the gas-phase dissociation 4-CF3C6H4NH2 → C6H6N (SMILES Nc1cc[c]cc1) + CF3 (parent molecule: 4-(trifluoromethyl)aniline) was studied in r²SCAN-D4//ωB97X-D3(BJ) (remark: not checked against measurements), where its bond dissociation energy at 0 K equals 4.50 eV. the gas-phase dissociation Ta(O)Me3 → Ta(O)Me2 + CH3 was studied in r²SCAN-D4//ωB97X-D3(BJ) (remark: not checked against measurements), where its bond dissociation energy at 0 K equals 3.33 eV. Within ωB97M-V//ωB97X-D3(BJ), the gas-phase dissociation NiOI → NiI + O (remark: not checked against measurements; the double hybrid and the other functionals disagree) is found to have a bond dissociation energy at 0 K of 2.96 eV. Within r²SCAN-D4//ωB97X-D3(BJ), the SnCl<sub>2</sub> + C<sub>2</sub>H<sub>4</sub> dissociation channel of the isolated SnCl<sub>2</sub>(C<sub>2</sub>H<sub>4</sub>) molecule (remark: not checked against measurements) is found to have a bond dissociation energy at 0 K of 0.36 eV. BH<sub>2</sub>(NH<sub>3</sub>) → BH(NH<sub>3</sub>) + H (gas phase) was studied in B2GP-PLYP-D3(BJ)//ωB97X-D3(BJ) (remark: not checked against measurements; a ground state's spin is unsure), where its bond dissociation energy at 0 K equals 4.18 eV. Within CCSD(T)//ωB97X-D3(BJ), the gas-phase dissociation HfCl2(NH2)2 → HfCl(NH2)2 + Cl (remark: not checked against measurements) is found to have a bond dissociation energy at 0 K of 5.34 eV. the gas-phase dissociation Nb(NtBu)(OH)2 → Nb(NtBu)(OH) + OH was studied in PBE0-D3(BJ)//ωB97X-D3(BJ) (remark: not checked against measurements; a ground state's spin is unsure), where its bond dissociation energy at 0 K equals 5.22 eV. Within CCSD(T)//ωB97X-D3(BJ), the gas-phase dissociation NH2OH → HONH + H (parent molecule: hydroxylamine) (remark: not checked against measurements) is found to have a bond dissociation energy at 0 K of 3.58 eV.